Calculated properties

| formula | space group | theory | result |
|---|---|---|---|
| Pb5TeO8 | P21/c | r2SCAN | average partial charge on lead by Bader partitioning 1.33 e; average partial charge on tellurium by Bader partitioning 3.38 e; average partial charge on oxygen by Bader partitioning -1.25 e |
| Pb2ZnPuO8 | C2/m | r2SCAN | electron mass 2° off the ab-plane normal 1.0 m_e; electron effective mass in a direction tilted 2 degrees from the a axis 11 m_e; electron effective mass along [010] 12 m_e |
| Ta₈Sn intermetallic | #139 | r2SCAN | formation energy per atom -0.01 eV per atom |
| Ba₅Sr₂Ta₃O₁₅ (barium strontium tantalum oxide) | #79 | r2SCAN | average partial charge on barium by Bader partitioning 1.59 e; average partial charge on strontium by Bader partitioning 1.60 e; average partial charge on tantalum by Bader partitioning 2.94 e; average partial charge on oxygen by Bader partitioning -1.33 e |
| Sc3Zr3In2 | Pmmm | r2SCAN | G 46.6 GPa; E 116 GPa; Poisson's ratio σ 0.25; D_calc 5.84 g/cm³; bulk modulus B 78.0 GPa; universal anisotropy 0.71 |
| Y6AsS5 | C2/m | r2SCAN | G 51.3 GPa; E 130 GPa; Poisson's ratio σ 0.27; D_calc 4.90 g/cm³; bulk modulus B 95.6 GPa; universal anisotropy 1.8 |
| KSc₅Se₈ (potassium scandium selenide) | #12 | r2SCAN+rVV10 | shortest Sc–Se bond length 2.63 Å; shortest K–Se bond length 3.54 Å |
| YSc₂In intermetallic | #123 | r2SCAN | dNN(Sc–Sc) 3.28 Å; shortest Y–In bond length 3.28 Å |
| C₉H₅Cl₂NO | #13 | r2SCAN+rVV10 | effective hole mass parallel to b 3.2 m_e; m* of holes at 6° from the normal to (100) 7.1 m_e |
| TlCrP2Se7 | C2 | r2SCAN+rVV10 | Vzz(P) 2.56 ×10²¹ V/m²; ηQ(P) 0.18 |
| C₁₂H₁₅ClN₂OS | #2 | r2SCAN+rVV10 | Vzz(O) 16.0 ×10²¹ V/m²; ηQ(O) 0.90; magnitude of e²qQ/h at the O site 9.89 MHz; max. NQR freq. (O) 2.66 MHz; Vzz(S) -20.5 ×10²¹ V/m²; ηQ(S) 0.87 |
| Na₂CeCu₂S₄ (sodium cerium copper sulfide) | #12 | r2SCAN | atomic volume 20.2 A^3/atom |
| Zr₃ZnC (zirconium zinc carbide) | #65 | r2SCAN | imaginary dielectric function ε2 (interband only) at 0.5 eV 41; imaginary dielectric function ε2 (interband only) at 0.75 eV 32; imaginary dielectric function ε2 (interband only) at 1 eV 26; imaginary dielectric function ε2 (interband only) at 1.25 eV 26; imaginary dielectric function ε2 (interband only) at 1.5 eV 26; imaginary dielectric function ε2 (interband only) at 2 eV 18 |
| Ni₂ZnSn intermetallic | #225 | r2SCAN | Fermi-level DOS projected onto Ni 3d orbitals (per eV per Ni atom) 0.50; Fermi-level DOS projected onto Zn 3d orbitals (per eV per Zn atom) 0.010; Fermi-level DOS projected onto Sn 5s orbitals (per eV per Sn atom) 0.050; Fermi-level DOS projected onto Sn 5p orbitals (per eV per Sn atom) 0.36 |
| LaIrAuSn2 | P21/m | r2SCAN | shortest Ir–Sn bond length 2.56 Å; shortest Au–Sn bond length 2.76 Å; shortest La–Au bond length 3.43 Å |
| BaAgCoF6 | P1 | r2SCAN+U | shortest Co–F bond length 1.86 Å; shortest Ag–F bond length 2.49 Å; shortest Ba–F bond length 2.68 Å |
| YNiAl₆ intermetallic | #123 | r2SCAN | ε1 at 633 nm 1.4; imaginary dielectric function ε2(633 nm) 26 |
| La2Ga3Si | Fmmm | r2SCAN | average partial charge on lanthanum by Bader partitioning 1.42 e; average partial charge on gallium by Bader partitioning -0.64 e; average partial charge on silicon by Bader partitioning -0.92 e |
| Ba₂InSi (barium indium silicide) | #38 | r2SCAN | single-crystal elastic constant C44 17.9 GPa; single-crystal elastic constant C55 7.8 GPa; single-crystal elastic constant C66 18.6 GPa |
| Hf₃Ni₂Cu₃ intermetallic | #189 | r2SCAN | DOS at EF with SOC 0.54 per eV per atom; SOC-corrected cohesive energy 5.14 eV per atom |
| F₅RbSbTl | #63 | r2SCAN shifted to the HSE06 gap | refractive index in the long-wavelength limit 1.68; ε_inf 2.83; refractive index at 589 nm 1.71; birefringence Δn at long wavelengths 0.039; birefringence at 589 nm 0.039; Abbe number Vd 35 |
| D019 InNi₃ | - | r2SCAN | slope of ln(magnetic moment) vs. ln(volume) 1.89; bulk modulus B 166 GPa |
| BaCuO₆Te₂ | #15 | r2SCAN | ratio of bulk modulus to shear modulus 2.26; longitudinal sound velocity 3.55 km s⁻¹; speed of sound (transverse waves) 1.87 km s⁻¹; average sound velocity 2.09 km s⁻¹; θD 239 K; minimum phonon thermal conductivity 0.59 W/m-K |
| Ca₂AcPaSb₄ (calcium actinium protactinium antimonide) | #10 | r2SCAN+rVV10 | hole effective mass along a direction 7° from [101] 0.20 m_e; effective hole mass parallel to b 0.95 m_e; hole effective mass along a direction 9° from [101̄] 2.5 m_e |